r²SCAN predicts that Ba2Ag2SeTeF2 (P4mm) (-1.5% biaxial strain in the (100) plane) has a frequency of the lowest Γ-point optical mode (negative values denote imaginary frequencies) of 40.27 1/cm.

GGA-PBEsol predicts that Cu3Ti-type Cu3Sn (-1.2% biaxial strain in the (010) plane) has a frequency of the lowest Γ-point optical mode (negative values denote imaginary frequencies) of 94.24 1/cm.